crystal & space group & functional & elastic-constant Debye temperature T$_D$ [K] \\
\hline
TiPdCu2 & Pmmn & PBEsol & 359.8 \\
ordered GaAs$_{0.8}$Sb$_{0.2}$ & Cm & MACE-MPA-0 (machine-learned potential) & 271.0 \\
Ga2 Mg1 O4 & Cmcm & PBE0-1/3 & 646.7 \\
Li1 S1 Tl1 & P4/nmm & vdW-DF2 & 132.6 \\
Al3 Cu2 Ni1 Ti1 Y2 & Amm2 & PBEsol & 307.7 \\
Zn2InAl3O8 & R-3m & PBEsol & 634.5 \\
Ga2 Mn4 Ta1 V1 & I4/mmm & PET-OMat-S (machine-learned potential) & 431.6 \\
MoNiGe & P-6m2 & HSE06 & 404.5 \\